Simulation summary

HSE06 gives CsTe4 (cesium telluride) (space group P2_1/c) a magnetic moment of 0.00 μB/atom. r2SCAN gives Ag2HgO2 (silver mercury oxide) (space group P4_32_12) a magnetic moment of 0.00 μB/atom. r2SCAN predicts that Sr4Nb25O40 (strontium niobium oxide) (space group P2/m) has a magnetic moment of 0.00 μB/atom. r2SCAN predicts that K3TbP2O8 (space group P2_1/m) (remark: 4f moments left out) has a magnetic moment of 0.00 μB/atom. r2SCAN gives Ca3MgSe4 (calcium magnesium selenide) (space group P4/mmm) a magnetic moment of 0.00 μB/atom. r2SCAN gives delafossite CuInO2 (space group R-3m) a magnetic moment of 0.00 μB/atom. r²SCANh gives baddeleyite-type niobium(V) oxynitride (space group P2_1/c) a magnetic moment of 0.00 μB/atom. r2SCAN gives TaRu2Zn intermetallic (space group Fm-3m) a magnetic moment of 0.00 μB/atom.